Simulation summary

With HSEsol, we obtain for barium iridate (10-10) [P6_3mc] (t_film = 14.8 Å) (remark: doubtful: it includes the strain energy of another functional's geometry) a surface energy of 0.41 J/m².